Calculated properties

[HSE06] monoclinic HfO2 (P21/c), W on Hf's site next to a vacancy of Hf, charge -3, spin 1/2, about C1 symmetry, nucleus: Hf with 7 O at 1.92 to 2.32 Å, 3.98 Å from the atom with the most spin (remark: hardly checked against measurements for such a metal; the isotropic part lacks core polarization): smallest-magnitude principal value of the ¹⁷⁷Hf hyperfine tensor = 4.28 MHz, principal component of A(¹⁷⁷Hf) with the second-largest magnitude = 4.29 MHz, largest-magnitude principal value of the ¹⁷⁷Hf hyperfine tensor = 5.33 MHz